Computed values

- FeB(100) surface (Cmcm), film thickness 5.7 Å: HSE06 (remark: doubtful: it includes the strain energy of another functional's geometry) surface energy 2.9 J/m²
- Pt₇Cu₅ (Pmm2), Co-on-Pt substitution (site 5 of 5), doped with 14.3% cobalt: r2SCAN density of states within about 0.4 eV of the Fermi level 0.618 states/eV per atom, spin polarisation near the Fermi level -18.60 %, net spin moment of the cell 2.626 μB, largest spin moment on one atom 2.191 μB
- TiGe(001) surface (Cmcm), film thickness 9.2 Å: HSE06 calculated band gap 0.0 eV
- La₂HfZrPt₂(001) surface (Ibam), film thickness 7.0 Å: HSE06 calculated band gap 0.0 eV
- RuIr₈, film, in (110) orientation,, ≈12-Å-thick layer, film plane {100} in the underlying cubic frame, outermost Ir exchanged for Au: PBEsol mean distance to the nearest neighbour 2.649 Å, height between the outermost atoms 9.827 Å, distance from a replaced site to the nearest atom of the rest of the film 2.834 Å
- MgRuNiGa(110) surface (F4̄3m), film thickness 10.5 Å: r2SCAN+rVV10 (remark: doubtful) density of states within about 0.2 eV of the Fermi level 0.607 states/eV per atom
- LuVO₃ perovskite(100) surface, film thickness 11.1 Å: PBEsol density of states within about 0.2 eV of the Fermi level 0.509 states/eV per atom, spin polarisation near the Fermi level 100 %
- Sc₂MoSi₂(100) surface (P4/mbm), film thickness 10.0 Å: r2SCAN density of states within about 0.2 eV of the Fermi level 0.691 states/eV per atom